{"formula": "Co3RuNi4", "sg": "P4/mmm", "xc": "DFT (r2SCAN)", "crystal density [g/cm³]": 9.578, "average nearest-neighbor distance ⟨dNN⟩ [angstrom]": 2.474, "unit-cell parameter a [angstrom]": 2.474, "length of lattice vector c [angstrom]": 14.52, "avg. NN distance at the Ru site (12 neighbors) [angstrom]": 2.560}